Computed values

formula; space group; case; theory; binding energy of one added H atom [eV]; volume that one added H atom takes up [Å³]; change of the cell's net moment with one H atom added [μB]
tetragonal MgAl2GeAs4; I-4; hydrogen interstitial (H_i); r2SCAN+rVV10; -1.37; 12.9; 0.00